First-principles data

| Formula | Space group | System | Method | Remark | Result |
|---|---|---|---|---|---|
| Mg5Sb | Cmmm | - | BEEF-vdW | - | theoretical Eg 0.00 eV |
| FeCo2Ni2 | R3m | (11-20) surface, 3.7 Å film | GGA-PBEsol | - | magnetic moment 1.57 μ_B/atom |
| Pd7SnP2 | Fmmm | Au(Pd) (12-fold site), on 1 of 21 sublattice sites | r²SCAN+rVV10+SOC | - | density of states within about 0.4 eV of the Fermi energy 0.430 states/eV per atom |
| RbFeMo2O8 | P-3 | (10-10) surface, 4.9 Å film | GGA-PBEsol | not the ground state | magnetic moment 0.25 μ_B/atom |
| Ag4TeSe5 (1 1 0) surface | I4/m | 6.2 Å thick film | rMS-RPBEl | - | work function 5.04 eV |
| CaTl3 (1 1 1) surface | Pm-3m | 16.5 Å thick film | r²SCAN | doubtful | density of states within about 0.2 eV of the Fermi energy 0.597 states/eV per atom |
| Ca2MgZnBi4 | I-4m2 | O(i)^×, 32-atom supercell | r²SCAN | - | maximum host-atom displacement 0.663 Å |
| In8N7As | Pm | V(N)^× (site 2 of 7), 32-site supercell, all Δμ = 0 relative to the elemental phases | HSE06 | doubtful: it includes the strain energy of another functional's geometry | ΔEf 1.75 eV |
| Mg3Rh2Cu | P4/mmm | - | GGA-PBEsol | - | density of states within about 0.2 eV of the Fermi energy 0.336 states/eV per atom; GH 52.49 GPa; E_Hill 135.5 GPa; elastic modulus C11 146.9 GPa; elastic modulus C12 96.83 GPa; elastic modulus C13 78.45 GPa |
| cesium manganese tribromide (10-10) surface | P6_3/mmc | 13.1 Å thick film | HISS | not the ground state | electron affinity χ 1.54 eV |
| SnPtS2Se2 | C2/m | sheet, layer count 2 | r²SCAN+D3(BJ) | - | electron affinity χ 5.03 eV |
| Ga4Al2P3Sb3 | P3m1 | Sn substituting for Ga (site 4 of 4), 1 in 12 | r²SCAN+D3(BJ) | doubtful | substitution energy 1.02 eV |